Ge(100)-(2×1), with one H on each dimer atom, reaction Ge-H* + PCl3 → Ge-Cl* + PHCl2, 1.28 nm² cell, gas at 10 Pa / transition-state theory on r²SCAN+rVV10 (remark: this method missed its lab check on sticking probabilities) / Arrhenius activation energy referenced to the adsorbed state at 250 °C: 1.12 eV / log10 of the pre-exponential factor for the reaction from the adsorbed state in s⁻¹ at 250 °C: 12.8 / log10 of the surface reaction rate constant relative to the adsorbed state, k in s⁻¹, T = 250 °C: 2.0 / log10(k_rev/s⁻¹) at 250 °C: -2.5 / log10 of the fraction of impinging molecules that react at 250 °C: -12.0